* SrSiH2 [Pnma]: r2SCAN crystallographic density Dx 3.10 g/cm³, formation energy with respect to competing phases 59 meV/atom, cohesive energy Ec 3.22 eV/atom
* ScZrSi2 [Amm2]: r2SCAN crystallographic density Dx 4.48 g/cm³, formation energy with respect to competing phases 11 meV/atom, cohesive energy Ec 5.68 eV/atom, N(EF) 0.38 per eV per atom
* defect chalcopyrite In₂Se₄Zn: PBE crystallographic density Dx 5.11 g/cm³, formation energy with respect to competing phases -18 meV/atom, cohesive energy Ec 2.92 eV/atom [observed: density 5.36 g/cm³ (direct experimental density, not x-ray)]
* tetragonal potassium nickel cobalt chloride (K₂NiCoCl₆) [P4/mmm]: r²SCAN+U+rVV10 crystallographic density Dx 3.02 g/cm³, formation energy with respect to competing phases 37 meV/atom
* orthorhombic AsCsO₃ [Pbcm]: PBE crystallographic density Dx 3.48 g/cm³, formation energy with respect to competing phases -43 meV/atom, cohesive energy Ec 4.13 eV/atom
* cubic lithium thallium tungsten oxide (LiTlWO₄) [F-43m]: r2SCAN crystallographic density Dx 5.22 g/cm³, formation energy with respect to competing phases 59 meV/atom, cohesive energy Ec 5.32 eV/atom
* orthorhombic potassium manganese bromide (KMnBr₃) [Pnma]: r²SCAN+U+rVV10 crystallographic density Dx 3.88 g/cm³, formation energy with respect to competing phases 22 meV/atom [observed: density 3.87 g/cm³ (NH4CdCl3 type, powder, X-ray)]
* LiSc2C [P-3m1]: r2SCAN crystallographic density Dx 2.32 g/cm³, cohesive energy Ec 4.67 eV/atom
* monoclinic ordered PBr₀.₅Cl₃.₅ [P2₁]: r²SCAN+rVV10 crystallographic density Dx 2.32 g/cm³, formation energy with respect to competing phases 51 meV/atom, cohesive energy Ec 2.52 eV/atom
* calcium oxide (CaO): r2SCAN crystallographic density Dx 3.38 g/cm³, formation energy with respect to competing phases -965 meV/atom, cohesive energy Ec 5.68 eV/atom [observed: density 3.4 g/cm³ (298 K), cohesive energy 254 kcal/mol (six-coordinate structure)]
* K2NiP2 [Cmcm]: PBE crystallographic density Dx 2.52 g/cm³, formation energy with respect to competing phases 205 meV/atom, cohesive energy Ec 2.97 eV/atom, N(EF) 0.48 per eV per atom
* monoclinic CoGeNaO₄ [P2/m], non-spin-polarized: r2SCAN crystallographic density Dx 4.77 g/cm³, cohesive energy Ec 4.74 eV/atom
* 6R-PbI2 [R-3m]: PBE crystallographic density Dx 5.13 g/cm³, formation energy with respect to competing phases -674 meV/atom, cohesive energy Ec 2.53 eV/atom [observed: PbI2 (P-3m1): cohesive energy 2.02 eV per atom (heats of formation); PbI2 (hexagonal, layered, P-3m1): density 6.2 g/cm³]
* chalcopyrite AuInTe₂: r2SCAN crystallographic density Dx 7.05 g/cm³, formation energy with respect to competing phases 39 meV/atom, cohesive energy Ec 2.89 eV/atom, N(EF) 0.00 per eV per atom
* CaNbN2 [R-3m]: r2SCAN crystallographic density Dx 5.53 g/cm³, formation energy with respect to competing phases 14 meV/atom, cohesive energy Ec 5.90 eV/atom, N(EF) 0.41 per eV per atom
* monoclinic strontium nickel fluoride (SrNiF₅) [C2/m]: r²SCAN+U crystallographic density Dx 4.63 g/cm³, formation energy with respect to competing phases 3 meV/atom
* KSbS2 [C2/c]: r2SCAN crystallographic density Dx 3.13 g/cm³, formation energy with respect to competing phases -30 meV/atom, cohesive energy Ec 3.20 eV/atom [observed: density 3.19 g/cm³ (direct density measurement)]
* monoclinic Ba₂MgInBi₄ intermetallic [Cm]: r2SCAN crystallographic density Dx 7.26 g/cm³, formation energy with respect to competing phases 58 meV/atom, cohesive energy Ec 2.84 eV/atom, N(EF) 0.26 per eV per atom
* tetragonal lanthanum osmium germanide (LaOsGe₃) [I4mm]: PBE crystallographic density Dx 8.86 g/cm³, formation energy with respect to competing phases -64 meV/atom, cohesive energy Ec 5.28 eV/atom, N(EF) 0.41 per eV per atom
* PdTiF6 [P312]: r2SCAN crystallographic density Dx 4.29 g/cm³, cohesive energy Ec 4.57 eV/atom
* rhombohedral cesium copper chloride (CsCuCl₃) [R-3]: r²SCAN+rVV10 crystallographic density Dx 2.58 g/cm³, formation energy with respect to competing phases 105 meV/atom, cohesive energy Ec 3.14 eV/atom
* tetragonal Ta₂Os intermetallic [I4/mcm]: r2SCAN crystallographic density Dx 17.42 g/cm³, formation energy with respect to competing phases 241 meV/atom, cohesive energy Ec 8.15 eV/atom, N(EF) 0.80 per eV per atom
* monoclinic calcium manganese titanium oxide (CaMn₃TiO₈) [Cm]: r2SCAN crystallographic density Dx 4.35 g/cm³, formation energy with respect to competing phases 44 meV/atom, cohesive energy Ec 5.57 eV/atom
* tetragonal VOs₈ intermetallic [I4/mmm]: r2SCAN crystallographic density Dx 20.72 g/cm³, formation energy with respect to competing phases 141 meV/atom, cohesive energy Ec 7.67 eV/atom, N(EF) 0.88 per eV per atom
* monoclinic tantalum molybdenum sulfide (Ta₂MoS₆) [Cm]: r²SCAN+rVV10 crystallographic density Dx 6.33 g/cm³, formation energy with respect to competing phases 17 meV/atom, cohesive energy Ec 5.69 eV/atom, N(EF) 0.55 per eV per atom
* cubic potassium nickel palladium fluoride (K₂NiPdF₆) [Fm-3m]: r²SCAN+U crystallographic density Dx 4.19 g/cm³
* CrV2O6 [P42nm]: r²SCAN+U crystallographic density Dx 4.73 g/cm³
* monoclinic dysprosium nickel indium germanide (Dy₄Ni₂InGe₄) [C2/m]: PBE crystallographic density Dx 8.84 g/cm³, formation energy with respect to competing phases -18 meV/atom, N(EF) 0.32 per eV per atom
* KLi2Bi [Fm-3m]: r2SCAN crystallographic density Dx 4.40 g/cm³, formation energy with respect to competing phases 61 meV/atom, cohesive energy Ec 2.12 eV/atom
* tetragonal beryllium hydride (BeH₂) [I-42d]: PBE crystallographic density Dx 0.74 g/cm³, cohesive energy Ec 2.81 eV/atom [observed: BeH2 (amorphous): density 0.65 g/cm³ (298 K)]
* cubic strontium osmium hydride (Sr₂OsH₆) [Fm-3m]: r2SCAN crystallographic density Dx 5.58 g/cm³, cohesive energy Ec 3.55 eV/atom
* orthorhombic Cl₂S₂ [Fdd2]: r²SCAN+D4 crystallographic density Dx 2.05 g/cm³, formation energy with respect to competing phases -57 meV/atom